{"formula": "SrPd2Bi (010)", "sg": "Pna21, #33", "case": "d_slab = 9.7 Å", "xc": "WC", "work function [eV]": 3.24}